Computed values

formula & symmetry & method & result \\
\hline
MnIBr4 & C2/c, monoclinic & HSE & magnitude of the largest Mn magnetic moment within atomic spheres 4.33 Bohr magnetons; magnitude of the largest I magnetic moment within atomic spheres 0.18 Bohr magnetons \\
BaMgVF7 & P21/c & HSE & magnitude of the largest V magnetic moment within atomic spheres 1.51 Bohr magnetons \\
In2CrBr4 & I4/mmm & HSE & magnitude of the largest Cr magnetic moment within atomic spheres 3.59 Bohr magnetons \\
PdSbO4 & P2/c, monoclinic & HSE & magnitude of the largest Pd magnetic moment within atomic spheres 0.60 Bohr magnetons \\